Calculated properties

At the DFT-PBE level, Mn incorporated on the Mo sublattice in Mo2WTa (Fm-3m) (1/16 substitution) shows an average DOS within approximately ±0.4 eV of the Fermi level of 0.492 states/eV per atom. According to DFT-PBEsol, O incorporated on the N sublattice (site 3 of 5) in Ga6N5P (P3m1) (6.67% O-doped) has an average DOS within approximately ±0.4 eV of the Fermi level of 0.105 states/eV per atom. At the DFT-PBEsol level, Hf8N5 (P-4m2) shows an average DOS within approximately ±0.4 eV of the Fermi level of 0.445 states/eV per atom. According to RPBE, Mo2TaNb (I4/mmm) (-3% biaxial strain in the (001) plane) has an average DOS within approximately ±0.4 eV of the Fermi level of 0.624 states/eV per atom.